band alignment (HSE06, as a correction to r2SCAN+rVV10) gives BaSrZnTeO6(101) (P4/nmm) (remark: about 1.6 eV more on a face of like energy) a HSE06 driving force for water oxidation at pH 7 of 0.67 eV. r2SCAN+rVV10 gives a neutral Cd vacancy in HgCd4TeSe4 (I-4) a M_tot(with vacancy) − M_tot(pristine) of 0.00 μB. DFT-r2SCAN predicts that Ni2PtCu2Al5 (R-3m) has a V/N of 12.8 Å³ per atom. DFT-r2SCAN predicts that MgMnO4 (P-1) has a net magnetic moment μ of 0.17 μ_B/atom. DFT-r2SCAN gives Ca2P2O7·H2O (P21/c) an ionisation energy of a hydrogen-like donor of 238.07 meV, an aB* of a hydrogen-like donor of 4.9 angstrom and a static dielectric constant for point-charge screening of 6.6. DFT-r2SCAN gives Ni2PtIrO8(010) (Cmmm) a surface energy σ of 0.70 J m⁻². DFT-HSE06 gives double perovskite Ca2AlNbO6 a computed smallest direct gap of 5.17 eV and a computed electronic band gap Eg with SOC included of 5.09 eV. DFT-r2SCAN gives Mg2Nb2C (P-3m1) a formation energy ΔEcp relative to the most competing phases of 60 meV per atom and a N(EF) of 0.36 per eV per atom. DFT-r2SCAN gives RbTi3N4 (P21/c) a net magnetic moment μ of 0.00 μ_B/atom. DFT-r2SCAN gives NiW4S8 (R3m) a compression modulus of 91 GPa. DFT-HSE06 gives Rb2GaAlF6 (Fm-3m) a computed VBM–CBM gap of 5.90 eV. DFT-HSE06 gives ruthenarsenite (RuAs) a formation energy per atom of -0.47 eV per atom. DFT-r2SCAN predicts that Nb7As2S14 (P21) has a computed VBM–CBM gap of 0.00 eV. DFT-r2SCAN gives Na4Pt4Cu3Ag (C2/m) a crystal density of 9.58 g/cc, a formation energy ΔEcp relative to the most competing phases of 25 meV per atom, an E_coh of 3.70 eV per atom and a N(EF) of 0.29 per eV per atom. DFT-r2SCAN gives RbZr2N3(0001) (P-3m1) (remark: may be polar) a surface energy σ of 1.96 J m⁻². DFT-r2SCAN predicts that Na2MgSi (P63/mmc) has a net magnetic moment μ of 0.00 μ_B/atom.